DFT results

Formula	Symmetry	Case	Theory	Atomic volume [Å^3/atom]
MgRh$_{2}$S$_{4}$	Fd-3m	-	DFT-PBEsol	18.1
ZrTeSe4	C2/m	+3% biaxial strain in the (100) plane	r2SCAN+rVV10	27.9
Ga$_{2}$Se$_{4}$Zn	R3m	-	optB88-vdW	24.7
HfSe$_{4}$Ti	C2	-	rVV10	24.2